Simulation summary

| formula | space group | case | theory | work function [eV] |
|---|---|---|---|---|
| Ti2Nb3Mo4 | I4/mmm | (001) surface | DFT (r2SCAN) | 3.68 |
| Ge3AsTe6 | P21/m | (001) surface | r²SCAN+D4 | 4.70 |
| (011) Hf3Cu4Si4 surface | Immm | - | DFT (r2SCAN) | 3.87 |
| (211) CsCl-type LiAg surface | - | - | DFT (r2SCAN) | 3.22 |
| (102) Ag2CuSbTe4 surface | I-42m | - | DFT (r2SCAN) | 5.25 |
| (10-10) Ti2GaO surface | P63/mmc | - | DFT-PBEsol | 3.54 |
| (001) Mn2Ni surface | I4/mmm | - | DFT (r2SCAN) | 3.55 |
| (152) V5C2 surface | C2/m | - | DFT (r2SCAN) | 4.05 |
| (0001) CoThCl surface | R-3m | - | r²SCAN+rVV10 | 4.61 |
| (10-12) Y2In surface | P63/mmc | - | DFT (r2SCAN) | 3.52 |
| (010) Rb2MnO4 surface | Pnma | - | DFT (r2SCAN) | 4.42 |
| Ti3C2As | P63/mmc | (10-12) surface | DFT-PBEsol | 3.58 |
| (0001) TmFe6Sn6 surface | P6/mmm | - | DFT (r2SCAN) | 4.76 |
| CoNiGa2 | P4/mmm | (102) surface | DFT (r2SCAN) | 4.71 |
| (210) B2 ScSb surface | - | - | r²SCAN+rVV10 | 4.06 |
| (10-10) ScTaN2 surface | P63/mmc | - | r²SCAN+rVV10 | 3.44 |
| (211) ZrCr5P3 surface | P21/m | - | DFT (r2SCAN) | 4.32 |
| (4-1-32) Ba12SrAu7 surface | R-3 | - | DFT (r2SCAN) | 2.38 |
| (100) MnAsSe4 surface | C2/m | - | r²SCAN+rVV10 | 5.53 |
| (101) FeCo2B surface | Pnma | - | DFT (r2SCAN) | 4.33 |
| SrCeIr4Ge4 | P4/mmm | (103) surface | DFT (r2SCAN) | 3.94 |
| (001) Ti6NbRh5 surface | Immm | - | DFT (r2SCAN) | 4.37 |
| (110) MnAm2N3 surface | Immm | - | DFT (r2SCAN) | 3.55 |
| (102) LuSnO surface | P4/nmm | - | DFT (r2SCAN) | 3.81 |